According to DFT (PBEsol), Li$_2$Pt intermetallic (space group P6/mmm) (remark: not checked against measurements; the lattice has imaginary phonons at 295 K in one or more functionals) has a combined area of the spin-up and spin-down Fermi surfaces of 23.4 Å⁻², a v$_F$ (Fermi-surface average) of 9.07 ×10⁵ m/s and a density of states at the Fermi level of 0.236 states/(eV atom).
At the r2SCAN meta-GGA level, CaF2-type cobalt disilicide (remark: not checked against measurements) shows a combined area of the spin-up and spin-down Fermi surfaces of 32.8 Å⁻², a v$_F$ (Fermi-surface average) of 8.18 ×10⁵ m/s and a density of states at the Fermi level of 0.320 states/(eV atom).